Simulation summary

We ran PBEsol on the (110) surface of NbCo2Ga (Fm-3m) (4.2 Å film) and found that its D(E) averaged from about 0.2 eV below to about 0.2 eV above E_F is 1.164 states/eV per atom and its maximum spin magnetic moment on a single atom is 0.000 μ_B.

When Ca2Ru2BC (P4mm) is calculated with SCAN, the D(E) averaged from about 0.4 eV below to about 0.4 eV above E_F is 0.630 states/eV per atom.